First-principles data

vacuum-separated HfO2 (-111) slab containing 6 cation layers and constructed from the monoclinic structure (space group P21/c), 2×1 cell, bare, doped with 2 Al for Hf and 1 O vacancy per 87 Å² cell, dopants in the second cation layer by one-shot HSE06 on r2SCAN+rVV10 orbitals and geometries (remark: the same calculation in r2SCAN+rVV10 missed its lab check) -> dopant site energy relative to the mid-film position (negative = more stable) -0.176 eV per Al